Computed values

orthorhombic lanthanum ytterbium oxide (space group #62) by DFT (r2SCAN) -> elastic stiffness constant C44 69.3 GPa, elastic stiffness constant C55 66.2 GPa, elastic stiffness constant C66 79.3 GPa
tetragonal ZrBiGe2O8 (space group #119) by DFT (r2SCAN) -> elastic stiffness constant C11 304 GPa, elastic stiffness constant C12 65.4 GPa, elastic stiffness constant C13 124 GPa, elastic stiffness constant C33 376 GPa, elastic stiffness constant C44 73.3 GPa, elastic stiffness constant C66 30.0 GPa
MgNi2O4 (space group I41/a) by r2SCAN+U -> elastic stiffness constant C16 1.4 GPa
BiTeSe (space group C2/m) by r2SCAN+rVV10 (remark: elastically unstable) -> elastic stiffness constant C11 32.3 GPa, elastic stiffness constant C12 18.5 GPa, elastic stiffness constant C13 13.5 GPa, elastic stiffness constant C22 57.1 GPa, elastic stiffness constant C23 9.5 GPa, elastic stiffness constant C33 59.1 GPa
tetragonal neodymium arsenate (space group #88) by DFT (r2SCAN) -> elastic stiffness constant C16 -28.7 GPa
cubic thallium cobaltinitrite (space group #202) by r2SCAN+U -> elastic stiffness constant C11 57.8 GPa, elastic stiffness constant C12 12.3 GPa, elastic stiffness constant C44 6.6 GPa
trigonal VSnMnF6 (space group #163) by r2SCAN+U -> elastic stiffness constant C11 103 GPa, elastic stiffness constant C12 66.7 GPa, elastic stiffness constant C13 61.5 GPa, elastic stiffness constant C33 66.9 GPa, elastic stiffness constant C44 29.0 GPa, elastic stiffness constant C15 5.7 GPa
monoclinic In7Au4Mg3 (space group #12) by DFT (r2SCAN) -> elastic stiffness constant C11 101 GPa, elastic stiffness constant C12 48.5 GPa, elastic stiffness constant C13 55.5 GPa, elastic stiffness constant C22 68.3 GPa, elastic stiffness constant C23 45.8 GPa, elastic stiffness constant C33 76.3 GPa
tetragonal AgTiHf (space group #129) by DFT (r2SCAN) -> elastic stiffness constant C11 164 GPa, elastic stiffness constant C12 109 GPa, elastic stiffness constant C13 82.7 GPa, elastic stiffness constant C33 195 GPa, elastic stiffness constant C44 59.1 GPa, elastic stiffness constant C66 83.6 GPa
hexagonal InMgDy (space group #189) by DFT (r2SCAN) -> elastic stiffness constant C11 108 GPa, elastic stiffness constant C12 27.4 GPa, elastic stiffness constant C13 38.4 GPa, elastic stiffness constant C33 109 GPa, elastic stiffness constant C44 57.7 GPa
tetragonal lead diselenide (space group #140) by r2SCAN+rVV10 -> elastic stiffness constant C11 77.0 GPa, elastic stiffness constant C12 59.1 GPa, elastic stiffness constant C13 36.2 GPa, elastic stiffness constant C33 74.8 GPa, elastic stiffness constant C44 26.8 GPa, elastic stiffness constant C66 39.9 GPa
triclinic C32H36N8O2Tl2 (space group #2) by r2SCAN+rVV10 -> elastic stiffness constant C11 27.7 GPa, elastic stiffness constant C12 8.0 GPa, elastic stiffness constant C13 4.9 GPa, elastic stiffness constant C22 16.9 GPa, elastic stiffness constant C23 10.9 GPa, elastic stiffness constant C33 28.2 GPa
triclinic Ca3K2Si3O10 (space group #2) by DFT (r2SCAN) -> elastic stiffness constant C11 164 GPa, elastic stiffness constant C12 45.0 GPa, elastic stiffness constant C13 41.2 GPa, elastic stiffness constant C22 146 GPa, elastic stiffness constant C23 29.3 GPa, elastic stiffness constant C33 104 GPa
triclinic C9H10EuN3O9 (space group #2) by r2SCAN+rVV10 -> elastic stiffness constant C45 3.0 GPa, elastic stiffness constant C46 -0.8 GPa, elastic stiffness constant C56 -0.4 GPa
triclinic Ni2CoMn3P6O24 (space group #1) by r2SCAN+U -> elastic stiffness constant C44 64.5 GPa, elastic stiffness constant C55 47.3 GPa, elastic stiffness constant C66 51.0 GPa, elastic stiffness constant C14 6.7 GPa, elastic stiffness constant C15 -18.0 GPa, elastic stiffness constant C16 12.7 GPa
trigonal Ga4CaBaO8 (space group #162) by DFT (r2SCAN) -> elastic stiffness constant C11 196 GPa, elastic stiffness constant C12 106 GPa, elastic stiffness constant C13 62.4 GPa, elastic stiffness constant C33 156 GPa, elastic stiffness constant C44 48.7 GPa, elastic stiffness constant C15 4.9 GPa